r2SCAN on r2SCAN+rVV10 geometries gives the hydroxylated m-HfO$_2$(-111) termination (per nm²: 2.3 terminal OH, 2.3 μ-OH, 2.3 H$_2$O) an electronic relative permittivity at the centre of a thin slab, normal to its plane of 4.5.